Computed values

Calculations on the etch step (*N)2(*NH)Si(NH2) + HF(g) + H2O(g) → (*N)2SiF(NH2)···*NH2 + H2O(g) (HF adding across the Si-N back bond (to *NH), with H2O as the proton's relay) on β-Si3N4(0001) surface with 6.0 NH2 and 6.0 NH groups per nm² (1.50 nm² slab cell) with RPBE//r²SCAN+rVV10 (remark: r2SCAN+rVV10 missed its lab check on barriers; a lower path may exist) yield an activation energy Ea, referenced to the adsorbed state of 1.51 eV, an apparent activation barrier relative to the separated reactants of 0.83 eV and an Ea,reverse relative to an intermediate of 0.65 eV. Calculations on the product complex of the gas-phase ligand exchange SiHCl3 + Ga(CH3)3 → SiHCl2CH3 + Ga(CH3)2Cl (singlet) with PW6B95-D3(BJ)//ωB97X-D3(BJ) (remark: not checked against measurements) yield a ΔH_298 with respect to the isolated reactants of -101.0 kJ/mol. Calculations on the gas-phase reaction Ti(NH2)3Cl + NH3 → Ti(NH2)4 + HCl with PBE0-D3(BJ)//ωB97X-D3(BJ) (remark: the same calculation in ωB97M-V missed its lab check on transition metals' reaction enthalpies) yield an enthalpy change from reactants to products at 298 K of 104.3 kJ/mol. Calculations on an O atom (neighbours Zn at 1.88 Å (which has 4 O), In at 2.02 Å (5 O), In at 2.08 Å (6 O); 3.49 Å from the defect) at an O vacancy (charge +2; the missing O was bonded to 4 In; nearest metals In at 2.3 Å, In at 2.7 Å, In at 2.7 Å, In at 2.9 Å and In at 3.5 Å) in non-crystalline In-Zn oxide of metal composition In:Zn = 5:1 with DFT (r2SCAN) (remark: not checked against measurements; a learned potential made the glass; includes a lasting rearrangement of the glass; without the cell's charged background, about 0.2 eV higher per unit of positive charge; with the core hole its sign may differ) yield an O 1s BE shift (initial state only) vs. mean O BE of the defect-free film of -0.25 eV and an initial-state O 1s core-level shift (CLS) from the same atom's binding energy in the pristine structure of -0.64 eV. With DFT (r2SCAN), we obtain for an O atom (bonded to 2 In and 1 Zn; 3.85 Å from the defect) at an O vacancy holding one H (charge +1; as H on metal; the missing O was bonded to 1 In and 3 Zn; nearest metals Zn at 1.7 Å, In at 1.9 Å, Zn at 2.2 Å, Zn at 2.7 Å and In at 3.3 Å) in amorphous In-Zn oxide (In:Zn = 1:2) (remark: not checked against measurements; a learned potential made the glass; without the cell's charged background, about 0.2 eV higher per unit of positive charge; with the core hole its sign may differ) an O 1s BE shift (initial state only) vs. mean O BE of the defect-free film of -0.85 eV and an initial-state O 1s core-level shift (CLS) from the same atom's binding energy in the pristine structure of -0.14 eV. Calculations on the reaction Mo((CH3)3CN)2Cl2* → Mo((CH3)3CN)2Cl* + Cl* on Mo(110) precovered with 14.3 Zn per nm² (slab cell with a surface area of 1.75 nm²) with r²SCAN+rVV10//rev-vdW-DF2 (remark: the same calculation in rev-vdW-DF2 missed its lab check on clean surfaces' barriers) yield a transition-state energy relative to the gas-phase reactant of -1.97 eV. With PBE0-D3(BJ)//ωB97X-D3(BJ), we obtain for the gas-phase reaction Hf(MeCp)2(CH3)2 + Si(OH)(NH2)3 → Hf(OSi(NH2)3)(MeCp)2(CH3) + CH4 (second reactant: a molecular model of a silanol on nitride; surface modeled: silicon nitride) (remark: not checked against measurements) an enthalpy change from reactants to products at 298 K of -195.0 kJ/mol. Calculations on Si on Zr's site (2.1 Å into the orthorhombic Hf0.5Zr0.5O2 from the electrode's outer plane that the polarization points towards; nearest its centre are Si at 0.0 Å, O at 1.8 Å and Ti at 2.6 Å) in a stack of orthorhombic Hf0.5Zr0.5O2 sandwiched between two TiN(111) electrodes with PBEsol on r²SCAN geometries (remark: atoms' shifts narrowly missed their lab check; one small model of the interface; includes a wider rearrangement of the stack; atoms move off their sites; the stack's own moments are left out) yield an initial-state contribution to the defect-induced O 1s binding-energy shift of an atom 1.8 Å from the defect's center of 0.27 eV, an initial-state Ti 2p core-electron binding energy shift (ΔCEBE) induced by the defect on one atom lying 2.6 Å from its centre, the lower in value of 2 classes at that radius of -0.45 eV, a defect-induced initial-state Ti 2p binding-energy shift for one atom 2.6 Å from the defect center (higher-valued of 2 site types at that distance) of -0.15 eV, an initial-state contribution to the defect-induced Zr 3d binding-energy shift of an atom 2.7 Å from the defect's center of -0.27 eV, an initial-state contribution to the defect-induced Zr 3d binding-energy shift of an atom 2.8 Å from the defect's center of 0.19 eV and an initial-state contribution to the defect-induced O 1s binding-energy shift of an atom 2.9 Å from the defect's center of 0.02 eV. Calculations on solution-phase oxidation of the Ge-Ge linkage of GeH(SiH3)2-GeH3 (a molecular cluster representing SiGe) by CH3C(O)OOH in water (one-step oxidation pathway at c_etchant = 1 M, model with 3 additional explicit H₂O) with PBE0-D3(BJ)/SMD//B3LYP-D4 (remark: this method missed its lab check; the change with temperature is unreliable; B3LYP-D4 and ωB97M-V disagree, so the saddle may be misplaced; ωB97M-V's barriers for Ge and SiGe are far above those from measured etch rates) yield a log10 k (Eyring, per bond, k in s⁻¹, 80 °C, 1 M etchant) of -7.8. With rev-vdW-DF2, we obtain for AlCpI2 adsorbed on Al-terminated Ni2Al3(10-11) (remark: an adsorbate's ring lies on the surface, and has nearly left its metal; some starts fell apart, so it may be short-lived) a ΔZPE_ads of -0.05 eV, an adsorbate net charge from Bader charge analysis of -2.29 e, a change in work function due to adsorption of one adsorbate per 1.21 nm² of 0.08 eV and a highest-frequency harmonic mode of the adsorbate of 3086 cm^-1. Calculations on the Mn-H pair (Mn on Cu's site and interstitial H) in CuAl2 (I4/mcm) (θ phase structure, 96-site supercell) with DFT (r2SCAN) (remark: not checked against measurements; the functionals find different magnetic states; only an order of magnitude, with no vibrational entropy) yield a log10 of the equilibrium association constant K = [XY]/([X][Y]) in dilute solution at 100 °C (pair and free-solute concentrations per host atom) of 1.8 and a log10 of the equilibrium association constant K = [XY]/([X][Y]) in dilute solution at 400 °C (pair and free-solute concentrations per host atom) of 1.6. Calculations on the etch step (*NH)(*O)SiF2 + HF(g) + H2O(g) → (*O)SiF3···*NH2 + H2O(g) (HF adding across the Si-N back bond, with H2O as the proton's relay; once the site has reacted with 1 HF) on amorphous Si2N2O with 1.7 NH2, 3.4 OH and 3.4 NH per nm² (at the Si that starts bonded to F at 1.58, F at 1.60, O at 1.62 and N at 1.68 Å, 1.18 nm² cell) with transition-state theory on r²SCAN+rVV10 (remark: this method missed its lab check on barriers; a higher saddle may lie on the way; a lower path may exist; its edge-sharing tetrahedra may be unusually reactive; one patch of a glass that a learned potential made; one site of one small amorphous model; the surface is metastable, as it has a lower form) yield a log10 of the rate constant in s⁻¹ for reaction from the adsorbed state at 25 °C of -16.4, a log10 of the rate constant in s⁻¹ for reaction from the adsorbed state at 250 °C of -4.5 and a log10 of the rate constant in s⁻¹ for reaction from the adsorbed state at 600 °C of 1.7. With ωB97M-V//ωB97X-D3(BJ), we obtain for the gas-phase dissociative ionization e⁻ + Co(C2Me2)(CO)2(NO) → Co(CO)2(NO)⁺ + MeC≡CMe + 2 e⁻ (C2Me2: 2-butyne) (remark: not checked against measurements; far from the other functionals; spin-contaminated) a thermodynamic energy threshold E_thr at 0 K of 8.09 eV. Calculations on the aqueous oxidation of the Si-Sb bond of SiH2(OH)-SbH2 (a cluster model of antimony-doped silicon) by H2O2 with F⁻ (3 more explicit waters, c(etchant) = 1 mol/L, etchant preassembled, oxidation in multiple steps) with ωB97M-V/SMD//B3LYP-D4 (remark: this method missed its lab check; a structure keeps a stray imaginary mode) yield a G_rel of the reactant complex (RC) at 25 °C, with the infinitely separated reactants set to zero of 7.1 kJ/mol. With BEEF-vdW on rev-vdW-DF2 geometries, we obtain for an ordered monolayer of the silanetriol C12H25F3O3Si (O-H* + R-Si(OH)3 → O-Si(OH)2R* + H2O, R = 12,12,12-trifluorododecyl) on 4H-SiC(0001) with one OH on every top-layer Si atom (4.88 molecules/nm², 2 per cell) (remark: not checked against measurements; on the hexagonally stacked one of this polytype's two terraces; the silanes aren't cross-linked) a per-molecule reaction energy ΔEr (from the uncoated surface and gaseous reactant, ΔEr < 0 favorable) of 0.15 eV. Calculations on interfacial Ar at coincident Cu(111)/Ru(0001) (area per solute 0.72 nm², surface cell ratio 13:12, relative rotation 16.1°, residual Ru strain -2.7% / -2.7%) with RPBE (remark: the same calculation in r2SCAN missed its lab check; an idealized interface, with no sites tried inside the Ru; the conductor would break within itself first) yield a solute-induced change in the work of separation per solute atom in the Rice-Wang model, solute on the Cu side after fracture (negative = embrittling) of -5.29 eV.